r2SCAN run on NbAl7 [P2/m, no. 10] finished: average Nb-site bond length (12 nearest neighbors) = 2.845 Å
r2SCAN run on Nb4CuAgAl6 [C2/m, no. 12] finished: average Nb-site bond length (12 nearest neighbors) = 2.838 Å